[optPBE-vdW] Sc7Co2Se2 [Imm2] (remark: doubtful: it includes the strain energy of another functional's geometry): heat of formation = -0.8 eV/atom